Computed values

- LaNi2Si (R-3m), (11-20) surface, 4.0 Å film: DFT (r2SCAN) mean density of states in a window of roughly ±0.2 eV centred on E_F 0.853 states/eV per atom
- IrCuAl4 (I422): DFT-PBE mean density of states in a window of roughly ±0.2 eV centred on E_F 0.386 states/eV per atom
- (110)-oriented Ni₂GeSi surface (Pmm2), 9.0-Å-thick slab: DFT-PBEsol mean density of states in a window of roughly ±0.2 eV centred on E_F 0.289 states/eV per atom
- WN, (112̄0)-oriented slab, approximately 7 Å thick: vdW-DF-cx mean density of states in a window of roughly ±0.2 eV centred on E_F 0.612 states/eV per atom